DFT-PBEsol run on niobium tantalum vanadium oxide (NbTaV2O8) (space group Pm) (remark: doubtful: it includes the strain energy of another functional's geometry) finished: excess enthalpy over a mechanical mixture of P2/m NbV3O8 and P2/m NbTa3O8 = -52.45 meV atom⁻¹